DFT results

m-HfO<sub>2</sub>, W<sub>Hf</sub>, overall spin moment 2 μB when the defect charge is -2, 1 μB when it is -3, metastable arrangement when it is -3; HISS (remark: one charge is never the lowest (negative U); the same atoms are lower as another defect; from an extrapolated curve; such barriers missed their lab check, and real ones can be far lower); Marcus barrier for conduction-band electron capture by the -2 charge state 0.26 eV